crystal; case; theory; remark; base-10 logarithm of the unimolecular rate constant from the adsorbed state in s⁻¹ at 250 °C
pristine W(110); "reaction [C4H7O]* + Mo(cht)(CO)3 → [C4H7O]Mo(cht)(CO)2* + CO (Mo(cht)(CO)3 = tricarbonyl(cycloheptatriene)molybdenum) at a full inhibitor layer of butanal (bound by butanal → C4H7O* + ½ H2; 4.0 per nm²), less one molecule per cell,, 10 Pa gas pressure, 1.48 nm² cell"; transition-state theory on rev-vdW-DF2//r2SCAN+rVV10; "not checked against measurements; a spectator ligand has slipped on or left its metal; an unconfirmed saddle; with estimated vibrations"; -6.2